compound, symmetry, case, functional, remark, result
MoSi2, I4/mmm, "free-standing 0.91 nm thick (110) film, 4 atomic layers, 300 K, current along [1-1-1]", r2SCAN, not checked against measurements, ballistic conductance per unit width for a Fermi level shift of -0.2 eV 6.07 G₀/nm; ballistic conductance per unit width for a Fermi level shift of -0.1 eV 5.11 G₀/nm; ballistic conductance per unit width for a Fermi level shift of +0.1 eV 4.30 G₀/nm; ballistic conductance per unit width for a Fermi level shift of +0.2 eV 4.35 G₀/nm
copper, "Fm-3m, cubic", "unsupported 0.76-nm-thick nanosheet with (110) faces, made, slab of 6 atomic layers, ordered F adlayer (5.5 atoms/nm²) on the top surface, 300 K, transport along [1-10]", r2SCAN, not checked against measurements, "conductance per unit width in the ballistic limit 8.15 G₀/nm; ballistic electrical conductance divided by cross-section area 0.833 ×10¹⁵ S/m²; ballistic conductance per unit area normalised by its bulk value 0.709; σ/σ_bulk in the constant relaxation time approximation with τ = τ_bulk 0.508; G_bal/G_bal,clean along the same crystal direction 0.626"
cobalt disilicide, "Fm-3m, cubic", "unsupported 0.51-nm-thick nanosheet with (111) faces, made, 5-layer slab, Si-terminated on both sides, outermost Si–Si interlayer spacing 1.53 Å before relaxation, transport along [1-21] at 300 K", PBEsol on rescaled r2SCAN geometries, not checked against measurements, conductance per unit width in the ballistic limit 6.59 G₀/nm; ballistic electrical conductance divided by cross-section area 0.998 ×10¹⁵ S/m²; ballistic conductance per unit area normalised by its bulk value 1.22; σ/σ_bulk in the constant relaxation time approximation with τ = τ_bulk 0.998
ruthenium, "P63/mmc, hexagonal", "unsupported 0.64-nm-thick nanosheet with (0001) faces, made, slab of 3 atomic layers, ordered N adlayer (7.9 atoms/nm²) on the top surface, 300 K, transport along [11-20]", RPBE on rescaled r2SCAN geometries, not checked against measurements, ballistic conductance per unit width for a Fermi level shift of -0.2 eV 10.5 G₀/nm; ballistic conductance per unit width for a Fermi level shift of -0.1 eV 11.4 G₀/nm; ballistic conductance per unit width for a Fermi level shift of +0.1 eV 11.3 G₀/nm; ballistic conductance per unit width for a Fermi level shift of +0.2 eV 11.0 G₀/nm
WSi2, I4/mmm, "free-standing 0.68 nm thick (110) film, 3 atomic layers, with 5.6 O atoms/nm² adsorbed in an ordered layer on the top face, 300 K, current along [1-1-1]", PBEsol + non-self-consistent spin-orbit coupling on rescaled r2SCAN geometries, not checked against measurements, ballistic conductance per unit width for a Fermi level shift of -0.2 eV 6.26 G₀/nm; ballistic conductance per unit width for a Fermi level shift of -0.1 eV 6.46 G₀/nm; ballistic conductance per unit width for a Fermi level shift of +0.1 eV 4.27 G₀/nm; ballistic conductance per unit width for a Fermi level shift of +0.2 eV 3.66 G₀/nm
dimolybdenum nitride, "I41/amd, tetragonal", "unsupported 0.43-nm-thick nanosheet with (100) faces, made, at 300 K, for charge transport in the [001] direction in a slab of 2 atomic planes", RPBE on rescaled r2SCAN geometries, not checked against measurements, ballistic conductance per unit width for a Fermi level shift of -0.2 eV 4.24 G₀/nm; ballistic conductance per unit width for a Fermi level shift of -0.1 eV 5.29 G₀/nm; ballistic conductance per unit width for a Fermi level shift of +0.1 eV 5.11 G₀/nm; ballistic conductance per unit width for a Fermi level shift of +0.2 eV 4.82 G₀/nm
rhodium metal, "Fm-3m, cubic", "unsupported 1.1-nm-thick nanosheet with (111) faces, made, slab of 5 atomic layers, ordered F adlayer (8 atoms/nm²) on the top surface, 300 K, transport along [10-1]", r2SCAN, not checked against measurements, ballistic conductance per unit width for a Fermi level shift of -0.2 eV 23.0 G₀/nm; ballistic conductance per unit width for a Fermi level shift of -0.1 eV 22.9 G₀/nm; ballistic conductance per unit width for a Fermi level shift of +0.1 eV 20.8 G₀/nm; ballistic conductance per unit width for a Fermi level shift of +0.2 eV 20.7 G₀/nm
ruthenium aluminide, "Pm-3m, cubic", "unsupported 1.04-nm-thick nanosheet with (100) faces, made, conduction along [010] at 300 K, 7 layers of atoms, each face ending in aluminum", r2SCAN, not checked against measurements, conductance per unit width in the ballistic limit 10.2 G₀/nm; ballistic electrical conductance divided by cross-section area 0.755 ×10¹⁵ S/m²; ballistic conductance per unit area normalised by its bulk value 0.596; σ/σ_bulk in the constant relaxation time approximation with τ = τ_bulk 0.603
copper dialuminide, "I4/mcm, tetragonal", "unsupported 0.57-nm-thick nanosheet with (110) faces, made, 5 atomic layers, Al termination on both faces, as-cut d12 = 1.35 Å to the subsurface Al layer, ordered F overlayer on the top face, coverage 4.9 atoms nm⁻², T = 300 K, I ∥ [1-1-1]", PBEsol on rescaled r2SCAN geometries, not checked against measurements, ballistic conductance per unit width for a Fermi level shift of -0.2 eV 4.33 G₀/nm; ballistic conductance per unit width for a Fermi level shift of -0.1 eV 4.74 G₀/nm; ballistic conductance per unit width for a Fermi level shift of +0.1 eV 5.32 G₀/nm; ballistic conductance per unit width for a Fermi level shift of +0.2 eV 4.43 G₀/nm
nickel monoaluminide, "Pm-3m, cubic", "unsupported 0.72-nm-thick nanosheet with (100) faces, made, conduction along [011] at 300 K, 5 layers of atoms, each face ending in aluminum", r2SCAN, not checked against measurements; a slightly lower magnetic state may exist, conductance per unit width in the ballistic limit 11.4 G₀/nm; ballistic electrical conductance divided by cross-section area 1.23 ×10¹⁵ S/m²; ballistic conductance per unit area normalised by its bulk value 1.20; σ/σ_bulk in the constant relaxation time approximation with τ = τ_bulk 1.10
Ir, Fm-3m, "free-standing 0.68 nm thick (110) film, 5 atomic layers, with 9.5 N atoms/nm² adsorbed in an ordered layer on the top face, 300 K, current along [001]", RPBE on rescaled r2SCAN geometries, not checked against measurements, ballistic conductance per unit width for a Fermi level shift of -0.2 eV 7.23 G₀/nm; ballistic conductance per unit width for a Fermi level shift of -0.1 eV 8.99 G₀/nm; ballistic conductance per unit width for a Fermi level shift of +0.1 eV 8.12 G₀/nm; ballistic conductance per unit width for a Fermi level shift of +0.2 eV 7.63 G₀/nm
molybdenum phosphide, "P-6m2, hexagonal", "unsupported 0.8-nm-thick nanosheet with (0001) faces, made, 5-atomic-layer slab, Mo termination on both surfaces, ordered N overlayer adsorbed on the upper one at a coverage of 5.5 atoms/nm², 300 K, current ∥ [11-20]", PBEsol + non-self-consistent spin-orbit coupling on rescaled r2SCAN geometries, not checked against measurements, ballistic conductance per unit width for a Fermi level shift of -0.2 eV 5.32 G₀/nm; ballistic conductance per unit width for a Fermi level shift of -0.1 eV 4.68 G₀/nm; ballistic conductance per unit width for a Fermi level shift of +0.1 eV 4.15 G₀/nm; ballistic conductance per unit width for a Fermi level shift of +0.2 eV 4.17 G₀/nm
tantalum, "Im-3m, cubic", "unsupported 1.17-nm-thick nanosheet with (110) faces, made, slab of 5 atomic layers, ordered N adlayer (6.5 atoms/nm²) on the top surface, 300 K, transport along [1-1-1]", RPBE on rescaled r2SCAN geometries, not checked against measurements, ballistic conductance per unit width for a Fermi level shift of -0.2 eV 15.9 G₀/nm; ballistic conductance per unit width for a Fermi level shift of -0.1 eV 15.3 G₀/nm; ballistic conductance per unit width for a Fermi level shift of +0.1 eV 14.6 G₀/nm; ballistic conductance per unit width for a Fermi level shift of +0.2 eV 14.5 G₀/nm
Mo, Im-3m, "free-standing 0.22 nm thick (110) film, 1 atomic layer, 300 K, current along [1-1-1]", PBEsol on rescaled r2SCAN geometries, not checked against measurements; the relaxation wasn't fully converged; functionals differ widely on its moments, ballistic conductance per unit width for a Fermi level shift of -0.2 eV 10.0 G₀/nm; ballistic conductance per unit width for a Fermi level shift of -0.1 eV 10.6 G₀/nm; ballistic conductance per unit width for a Fermi level shift of +0.1 eV 11.0 G₀/nm; ballistic conductance per unit width for a Fermi level shift of +0.2 eV 11.2 G₀/nm
aluminum, "Fm-3m, cubic", "unsupported 0.69-nm-thick nanosheet with (111) faces, made, slab of 3 atomic layers, ordered O adlayer (7.3 atoms/nm²) on the top surface, 300 K, transport along [1-21]", PBEsol on rescaled r2SCAN geometries, not checked against measurements, "conductance per unit width in the ballistic limit 6.49 G₀/nm; ballistic electrical conductance divided by cross-section area 0.722 ×10¹⁵ S/m²; ballistic conductance per unit area normalised by its bulk value 0.482; σ/σ_bulk in the constant relaxation time approximation with τ = τ_bulk 0.276; G_bal/G_bal,clean along the same crystal direction 0.571"
AlIr, "Pm-3m, cubic", "unsupported 1.91-nm-thick nanosheet with (110) faces, made, at 300 K, for charge transport in the [001] direction in a slab of 9 atomic planes", r2SCAN, not checked against measurements, conductance per unit width in the ballistic limit 11.8 G₀/nm; ballistic electrical conductance divided by cross-section area 0.482 ×10¹⁵ S/m²; ballistic conductance per unit area normalised by its bulk value 1.49; σ/σ_bulk in the constant relaxation time approximation with τ = τ_bulk 1.30
vanadium disilicide, "P6222, hexagonal", "unsupported 0.35-nm-thick nanosheet with (10-10) faces, made, 5-layer slab, Si-terminated on both sides, outermost Si–Si interlayer spacing 0.64 Å before relaxation, transport along [1-210] at 300 K", PBEsol on rescaled r2SCAN geometries, not checked against measurements; functionals differ widely on its moments, ballistic conductance per unit width for a Fermi level shift of -0.2 eV 3.79 G₀/nm; ballistic conductance per unit width for a Fermi level shift of -0.1 eV 3.57 G₀/nm; ballistic conductance per unit width for a Fermi level shift of +0.1 eV 3.98 G₀/nm; ballistic conductance per unit width for a Fermi level shift of +0.2 eV 4.07 G₀/nm
NiSi, Pnma, "free-standing 0.77 nm thick (100) film, 12 atomic layers, both faces Si-terminated and cut 0.87 Å above the next Ni layer, with 5.4 F atoms/nm² adsorbed in an ordered layer on the top face, 300 K, current along [001]", r2SCAN, not checked against measurements, ballistic conductance per unit width for a Fermi level shift of -0.2 eV 4.22 G₀/nm; ballistic conductance per unit width for a Fermi level shift of -0.1 eV 4.14 G₀/nm; ballistic conductance per unit width for a Fermi level shift of +0.1 eV 4.36 G₀/nm; ballistic conductance per unit width for a Fermi level shift of +0.2 eV 3.59 G₀/nm
cobalt, "P63/mmc, hexagonal", "unsupported 0.2-nm-thick nanosheet with (0001) faces, made, 1-atomic-layer slab, [11-20] transport direction, 300 K", RPBE on rescaled PBEsol geometries, not checked against measurements, ballistic conductance per unit width for a Fermi level shift of -0.2 eV 7.28 G₀/nm; ballistic conductance per unit width for a Fermi level shift of -0.1 eV 7.49 G₀/nm; ballistic conductance per unit width for a Fermi level shift of +0.1 eV 8.25 G₀/nm; ballistic conductance per unit width for a Fermi level shift of +0.2 eV 8.23 G₀/nm